{"compound": "Ag2BiAlS4", "space_group": "#31", "method": "r2SCAN meta-GGA", "electron effective mass [m0]": 0.57}